Task: estimate the TASK result for Ge on Si's site near the interface of pseudomorphic Si0.75Ge0.25 on Si(001) (0.7 Å into Si from interface 1, 4-fold Si-coordinated site) (remark: one site in one model; shallow levels aren't counted).
Answer: stable charge across the gap of Si0.75Ge0.25 0.00 e

Q: What does HISS give for a Si dangling bond (backed by three Si) with added H near the interface of SiO2 on Si0.75Ge0.25(001) strained to Si (in the Si0.75Ge0.25, 0.8 Å away from interface 2) (remark: one site in one model; shallow levels aren't counted; a lower structure may be missing)?
A: The stable charge across the gap of Si0.75Ge0.25 is 0.00 e.

Task: estimate the hybrid DFT (HSE06) result for B on Si's site with added H near the interface of HfO2/SiO2 on Si0.75Ge0.25(001) strained to Si (7.3 Å into the Si0.75Ge0.25 from interface 1, the upper (001) face of Si0.75Ge0.25 against SiO2) (remark: one site in one model; shallow levels aren't counted).
Answer: stable charge across the gap of Si0.75Ge0.25 0.00 e